Ta4MgC2As [P-6m2] by PBEsol → average DOS within approximately ±0.2 eV of the Fermi level 0.372 states/eV per atom, Hill shear modulus 108.2 GPa, Young's modulus (Voigt–Reuss–Hill average) 266.6 GPa, elastic stiffness constant C11 309.5 GPa, elastic stiffness constant C12 66.24 GPa, elastic stiffness constant C13 120.3 GPa
Sc2FeAg [P4/mmm] by PBEsol+SOC → average DOS within approximately ±0.2 eV of the Fermi level 0.546 states/eV per atom
AgCu7 [P-6m2] by SCAN → average DOS within approximately ±0.2 eV of the Fermi level 0.301 states/eV per atom
Mo2P3 [C2/m] by HSE06 → average DOS within approximately ±0.2 eV of the Fermi level 0.211 states/eV per atom
TiNiAl6 [C2/m], at 2.5 GPa by PBEsol → average DOS within approximately ±0.2 eV of the Fermi level 0.420 states/eV per atom
MgTiAg4 [Cmmm], +1.5% uniaxial strain along [100], other dimensions held by HSE12 → average DOS within approximately ±0.2 eV of the Fermi level 0.296 states/eV per atom, strain energy per atom 2.378 meV/atom, uniaxial tensile stress (negative in compression) 2.871 GPa
TiMoRu2 [P4/mmm], -0.8% biaxial strain in the (100) plane by PBEsol (remark: doubtful: the average over energy may be far from the value at the Fermi level itself, and can even change the other way) → average DOS within approximately ±0.2 eV of the Fermi level 0.745 states/eV per atom
WOs2Ni [P4/mmm] by PBEsol → average DOS within approximately ±0.2 eV of the Fermi level 0.475 states/eV per atom, Fermi-surface average of v_F 5.574 10⁵ m/s, Hill shear modulus 186.5 GPa, Young's modulus (Voigt–Reuss–Hill average) 475.9 GPa, elastic stiffness constant C11 557.4 GPa, elastic stiffness constant C12 220.1 GPa
MoFe2Ni5 [I4/mmm] by r2SCAN (remark: doubtful) → average DOS within approximately ±0.2 eV of the Fermi level 0.809 states/eV per atom, electron spin polarization in an energy window around E_F -34.96 %, Hill shear modulus 87.34 GPa, Young's modulus (Voigt–Reuss–Hill average) 230.2 GPa, elastic stiffness constant C11 363.0 GPa, elastic stiffness constant C12 90.57 GPa
HfTiSe3Te [Cm] by LDA → average DOS within approximately ±0.2 eV of the Fermi level 0.259 states/eV per atom
NiAg5In4 [C2/m] by HSE06 → average DOS within approximately ±0.2 eV of the Fermi level 0.356 states/eV per atom
gamma-TiCu [P4/nmm] by HSE06 → average DOS within approximately ±0.2 eV of the Fermi level 0.439 states/eV per atom, Fermi-surface average of v_F 4.790 10⁵ m/s
hexagonal zirconium(II) oxide [P-62m], at 10 GPa by HSE12s → average DOS within approximately ±0.2 eV of the Fermi level 0.018 states/eV per atom
CoPd3Ni [Cm] by PBEsol → average DOS within approximately ±0.2 eV of the Fermi level 1.194 states/eV per atom, electron spin polarization in an energy window around E_F -76.09 %, maximum local spin moment 2.009 μB
Fe4Pt3Pd [Pmmm] by LDA → average DOS within approximately ±0.2 eV of the Fermi level 0.738 states/eV per atom, electron spin polarization in an energy window around E_F -38.40 %, maximum local spin moment 2.885 μB
La4PSe3 [I4/mmm], +2.25% biaxial strain in the (001) plane by HSE06 → average DOS within approximately ±0.2 eV of the Fermi level 0.405 states/eV per atom